Computed values

HSE06 gives a N atom occupying an O lattice site next to a Ti atom occupying a Hf lattice site in hafnium silicate (HfSiO4) (I41/amd, #141) (lowest formation energy configuration for each q) (remark: the supercell may bias an open shell's anisotropy; its two charges lie on unlike sites or axes; not checked against measurements) a Fermi level above E_V at which the stable charge state changes between +1 and 0, for a hydrostatic volume change of -1.5% of 1.837 eV, a Fermi level above E_V at which the stable charge state changes between +1 and 0, for a hydrostatic volume change of +1.5% of 1.905 eV, a thermodynamic transition level ε(+1/0) relative to the valence band maximum under -2% biaxial strain in the (001) plane of 1.877 eV, a thermodynamic transition level ε(+1/0) relative to the valence band maximum under +2% biaxial strain in the (001) plane of 1.921 eV, a Fermi level above E_V at which the stable charge state changes between +1 and 0, for the lowest-energy defect orientation at -1% strain under uniaxial stress along [100] of 1.863 eV and a Fermi level above E_V at which the stable charge state changes between +1 and 0, for the lowest-energy defect orientation at +1% strain under uniaxial stress along [100] of 1.867 eV.
HSE06 gives Al on Si's site next to Sc on Si's site in 4H-SiC (P63mc) (in its lowest form at each charge) (remark: the pair may not be bound; its two charges lie on unlike sites or axes; not checked against measurements) a Fermi level above E_V at which the stable charge state changes between -1 and -2, for a hydrostatic volume change of -1.5% of 1.189 eV, a Fermi level above E_V at which the stable charge state changes between -1 and -2, for a hydrostatic volume change of +1.5% of 1.142 eV, a thermodynamic transition level ε(-1/-2) relative to the valence band maximum under -2% biaxial strain in the (001) plane of 1.119 eV, a thermodynamic transition level ε(-1/-2) relative to the valence band maximum under +2% biaxial strain in the (001) plane of 1.046 eV, a Fermi level above E_V at which the stable charge state changes between -1 and -2, for the lowest-energy defect orientation at -1% strain under uniaxial stress along [100] of 1.108 eV and a Fermi level above E_V at which the stable charge state changes between -1 and -2, for the lowest-energy defect orientation at +1% strain under uniaxial stress along [100] of 1.127 eV.
HSE06 predicts that a Sb atom occupying a Ga lattice site in ZB gallium arsenide (lowest formation energy configuration for each q) has a Fermi level above E_V at which the stable charge state changes between +2 and +1, for a hydrostatic volume change of -1.5% of 0.770 eV, a Fermi level above E_V at which the stable charge state changes between +2 and +1, for a hydrostatic volume change of +1.5% of 0.742 eV, a thermodynamic transition level ε(+2/+1) relative to the valence band maximum under -2% biaxial strain in the (001) plane of 0.687 eV, a thermodynamic transition level ε(+2/+1) relative to the valence band maximum under +2% biaxial strain in the (001) plane of 0.589 eV, a thermodynamic transition level ε(+2/+1) relative to the valence band maximum, uniaxial stress along [110] giving -1% strain of 0.696 eV and a thermodynamic transition level ε(+2/+1) relative to the valence band maximum, uniaxial stress along [110] giving +1% strain of 0.709 eV.
HSE06 predicts that Mg on Al's site next to a vacancy of O in θ-Al2O3 (C2/m) (in its lowest form at each charge) (remark: its two charges lie on unlike sites or axes; not checked against measurements) has a Fermi level above E_V at which the stable charge state changes between +1 and -1, for a hydrostatic volume change of -1.5% of 3.745 eV, a Fermi level above E_V at which the stable charge state changes between +1 and -1, for a hydrostatic volume change of +1.5% of 3.794 eV, a thermodynamic transition level ε(+1/-1) relative to the valence band maximum under -2% biaxial strain in the (001) plane of 3.799 eV, a thermodynamic transition level ε(+1/-1) relative to the valence band maximum under +2% biaxial strain in the (001) plane of 3.767 eV, a thermodynamic transition level ε(+1/-1) relative to the valence band maximum, uniaxial stress along [100] giving -1% strain of 3.784 eV and a thermodynamic transition level ε(+1/-1) relative to the valence band maximum, uniaxial stress along [100] giving +1% strain of 3.756 eV.